DFT results

* SnZrO$_3$ (tin zirconium oxide) (P4mm, tetragonal): mBJ electron effective mass m* 0.37 m₀
* CdHgAsI (P3m1, trigonal): PBE+D3(BJ) heat of formation -0.20 eV per atom
* SnSi$_2$Ge$_3$ (I$\bar{4}$m2, tetragonal), +3% biaxial strain in the (001) plane: PBEsol (remark: doubtful) E$_{strain}$ 14.71 meV atom⁻¹
* bismuth monoiodide (BiI) (P6$_3$/mmc, hexagonal): PET-OMAD-S (machine-learned potential) (remark: doubtful: it includes the strain energy of another functional's geometry) heat of formation 0.32 eV per atom [expt.: BiI (C2/m): formation enthalpy = -13.33 kcal/mol, or -0.289 eV/atom (298 K)]
* ordered AlAs$_{0.75}$Sb$_{0.25}$ (Pmm2, orthorhombic), -2.4% biaxial strain in the (100) plane: LAK average volume per atom 24.3 Å^3/atom
* ordered In$_{0.5}$Sc$_{0.5}$N (P3m1, trigonal): r2SCAN+rVV10 calculated E$_{gap}$ 1.78 eV
* Mn$_2$CoPdSb$_2$ (manganese cobalt palladium antimonide) (R3m, rhombohedral): PBE heat of formation -0.15 eV per atom
* ScGa$_5$N$_6$ (scandium gallium nitride) (Cm, monoclinic): PBE (remark: doubtful) directionally averaged hole effective mass (harmonic mean) 1.264 m₀